Simulation summary

r2SCAN+rVV10 gives a free-standing (111) film of 5 cation layers cut from polar orthorhombic (Pca21) HfO2 (polar axis c, with 3 NH3 taken up on each face per 45 Å² cell) (remark: not checked against measurements) an average nearest-neighbour bond length in cation plane 1 starting from the polarisation's positive face of 2.127 angstrom, an average nearest-neighbour bond length in cation plane 2 starting from the polarisation's positive face of 2.125 angstrom, an average nearest-neighbour bond length in cation plane 3 starting from the polarisation's positive face of 2.125 angstrom, an average nearest-neighbour bond length in cation plane 4 starting from the polarisation's positive face of 2.126 angstrom and an average nearest-neighbour bond length in cation plane 5 starting from the polarisation's positive face of 2.137 angstrom.
r2SCAN+rVV10 gives an unsupported (001) nanosheet comprising 3 cationic layers of orthorhombic Pca21-ZrO2 (P ∥ c, 1×2 cell, 1 O²⁻ moved (P− face → P+ face) per 53 Å²) (remark: not checked against measurements; it may have no barrier to the lower form; only metastable) an average nearest-neighbour bond length in cation plane 1 starting from the polarisation's positive face of 2.053 angstrom, an average nearest-neighbour bond length in cation plane 2 starting from the polarisation's positive face of 2.133 angstrom and an average nearest-neighbour bond length in cation plane 3 starting from the polarisation's positive face of 2.078 angstrom.
r2SCAN+rVV10 predicts that a substrate-free TiO2 film (tetragonal rutile, P42/mnm) with (001) orientation and 10 layers of cations (clean slab with optimized in-plane lattice vectors, areas as cleaved) (remark: not checked against measurements) has a mean bond length in cation plane 1 from each surface, averaged over both sides of 1.819 angstrom, a mean bond length in cation plane 2 from each surface, averaged over both sides of 1.922 angstrom, a mean bond length in cation plane 3 from each surface, averaged over both sides of 1.918 angstrom, a mean bond length in cation plane 4 from each surface, averaged over both sides of 1.933 angstrom and a mean bond length in cation plane 5 from each surface, averaged over both sides of 1.933 angstrom.
r2SCAN+rVV10 predicts that a free-standing (111) film of 5 cation layers cut from polar orthorhombic (Pca21) Hf0.5Zr0.5O2 (polar axis c, Hf and Zr in alternate planes, with 1 × (O replaced by 2 Cl) on each face per 45 Å² cell) (remark: not checked against measurements; it may have no barrier to the lower form; only metastable) has an average nearest-neighbour bond length in cation plane 1 starting from the polarisation's positive face of 2.164 angstrom, an average nearest-neighbour bond length in cation plane 2 starting from the polarisation's positive face of 2.134 angstrom, an average nearest-neighbour bond length in cation plane 3 starting from the polarisation's positive face of 2.130 angstrom, an average nearest-neighbour bond length in cation plane 4 starting from the polarisation's positive face of 2.126 angstrom and an average nearest-neighbour bond length in cation plane 5 starting from the polarisation's positive face of 2.163 angstrom.
r2SCAN+rVV10 predicts that a freestanding (10-10)-oriented film of wurtzite ZnO (P63mc, 6 cation layers thick) (2×1 cell, with 1 × (3 O replaced by 2 N) on each face per 34 Å² cell) (remark: not checked against measurements) has a mean bond length in cation plane 1 from each surface, averaged over both sides of 1.879 angstrom, a mean bond length in cation plane 2 from each surface, averaged over both sides of 1.982 angstrom and a mean bond length in cation plane 3 from each surface, averaged over both sides of 1.969 angstrom.
r2SCAN+rVV10 gives a freestanding (11-20)-oriented film of wurtzite AlN (P63mc, 10 cation layers thick) (no adsorbates) (remark: not checked against measurements) a mean bond length in cation plane 1 from each surface, averaged over both sides of 1.807 angstrom, a mean bond length in cation plane 2 from each surface, averaged over both sides of 1.883 angstrom, a mean bond length in cation plane 3 from each surface, averaged over both sides of 1.893 angstrom, a mean bond length in cation plane 4 from each surface, averaged over both sides of 1.887 angstrom and a mean bond length in cation plane 5 from each surface, averaged over both sides of 1.888 angstrom.